Task: estimate the r²SCAN result for NiZr (#62).
Answer: reflectance at 450 nm 52 %, reflectance at 550 nm 55 %, reflectance at 633 nm 57 % and reflectance at 650 nm 56 %

Task: estimate the r²SCAN result for Er3FeGe3 (Cmcm) (remark: 4f moments left out).
Answer: logarithmic volume derivative of the magnetic moment 0.52 and bulk modulus 91.3 GPa

Q: What does r²SCAN+rVV10 give for La4SbSe2S (#74)?
A: The reflectance dip wavelength is 670 nm and the reflectance at the dip is 13 %.

Q: What does r²SCAN+rVV10 give for IrNaRb2Cl6 (#164)?
A: The calculated smallest same-k valence-to-conduction gap with SOC is 2.16 eV.

Task: estimate the r²SCAN result for Cu6MnTaSe8 (F-43m).
Answer: volume per atom 22 Å³/atom

Q: What does r²SCAN+rVV10 give for GaC3NH12 (#160)?
A: The principal component of the electric field gradient at the nitrogen site is -6.79 ×10²¹ V/m², the asymmetry parameter η of the N EFG tensor is 0.00, the magnitude of the N quadrupole coupling constant is 3.35 MHz, the highest ν_NQR(N) is 2.52 MHz, the principal component of the electric field gradient at the gallium site is 19.0 ×10²¹ V/m² and the asymmetry parameter η of the Ga EFG tensor is 0.00.

Q: What does r²SCAN give for Zr3FeAu (Fmmm)?
A: The absolute value of the spin moment μS at the Fe site (SOC included) is 0.35 μ_B.

Task: estimate the r²SCAN+rVV10 result for C10H8B2N4F4 (#12).
Answer: principal component of the electric field gradient at the boron site -0.50 ×10²¹ V/m², asymmetry parameter η of the B EFG tensor 0.86, magnitude of the B quadrupole coupling constant 0.495 MHz, highest ν_NQR(B) 0.276 MHz, principal component of the electric field gradient at the fluorine site 14.8 ×10²¹ V/m² and asymmetry parameter η of the F EFG tensor 0.04